Compound  Symmetry  System  Functional  Remark  Result
Ca2RhN2  I4/mmm  -  SCAN  -  density of states within about 0.2 eV of the Fermi level 0.675 states/eV per atom
Be3N2  P63/mmc  (10-10) surface, 4.9 Å film  HSE06  -  surface energy 1.74 J/m²
CoMoAs2  P63/mmc  (10-10) surface, 14.8 Å film  HSE06  -  calculated band gap 0.00 eV
Ti2HgBr4  C2/m  (010) face, 3.4 Å film  HISS  -  calculated band gap 2.01 eV
EuCuAuGe2  F222  -  PBEsol  -  magnetic moment 1.35 μB per atom
KNaTiF6  P312  neutral Xe interstitial, 27-atom cell  HSE06  -  calculated widest gap near the Fermi level 5.719 eV; calculated gap between filled and empty levels 5.719 eV
La5Pt2Sn  Fmmm  Y substituting for La (3-fold site), 1 in 20  r2SCAN  -  density of states within about 0.4 eV of the Fermi level 0.921 states/eV per atom
LaCo4B4  P42/n  (001) surface, 3.8 Å film  HSE06  -  density of states within about 0.2 eV of the Fermi level 0.416 states/eV per atom
TiAgZn2  P4/mmm  -  PBEsol+DMFT  -  calculated band gap 0.00 eV
V2CoNi2Si4  I4mm  -  MACE-MPA-0 (machine-learned potential)  -  shear modulus (Hill average) 39.56 GPa; Young's modulus (Hill average) 108.7 GPa; elastic constant C11 193.3 GPa; elastic constant C12 110.7 GPa; elastic constant C13 120.8 GPa; elastic constant C33 202.4 GPa
Ge6TeSeS4  Cm  -  PBE0  doubtful: it includes the strain energy of another functional's geometry  energy of mixing from Ge6TeSe5 and Ge6TeS5 in the Cm structure -0.226 meV/atom
Lu5ScIrO12  P1  -  HSE06  -  density 9.046 g/cm³; mean distance to the nearest neighbour 2.041 Å; lattice constant a 6.216 Å; lattice constant b 6.310 Å; lattice constant c 6.356 Å; mean distance from Sc to its 6 nearest neighbours 2.158 Å
Ti3Ni  Pm-3n  Mo substituting for Ti, 1 in 24  r2SCAN  -  density of states within about 0.4 eV of the Fermi level 1.166 states/eV per atom
YInN2  Pmmm  -  EV93  doubtful  hole mass (harmonic mean over directions) 0.488 m_e
BaSi7P10  P1  Te incorporated on the P sublattice (site 3 of 10), 1 in 20  HSE06  -  calculated widest gap near the Fermi level 1.219 eV; calculated gap between filled and empty levels 0.000 eV
CoFe  Pm-3m  (110) face, 5.9 Å film  HSE12s  -  work function 4.79 eV
Mg3Ru2Ga3  P-62m  neutral Ru vacancy, 24-atom cell, from the pure elements  HSE06  doubtful: it includes the strain energy of another functional's geometry  formation energy 1.04 eV
Hf3Ru2Pd  P4/mmm  (101) surface, 12.1 Å film  HISS  -  work function 3.62 eV
niobium  Im-3m  substitutional Sb atom, 1 in 54  PET-OMat-S (machine-learned potential)  -  substitution energy -0.82 eV
Fe2HfF8  I-42m  (110) face, 7.0 Å film  HISS  -  largest spin moment on one atom 3.575 μB
Ag2AuVS4  I-42m  (100) face, 8.3 Å film  HSEsol+SOC  doubtful: this k-mesh is coarse for a metal  ionization energy 6.16 eV
LaIr2GeSi  I4mm  (100) face, 4.1 Å film  r2SCAN  doubtful  work function 4.11 eV
Ta7Ir  Pm-3  -  AM05  -  density of states within about 0.4 eV of the Fermi level 0.876 states/eV per atom
CaYPd4Al2  P-6m2  (11-20) surface, 4.3 Å film  HSE06  doubtful: it includes the strain energy of another functional's geometry  surface energy 1.20 J/m²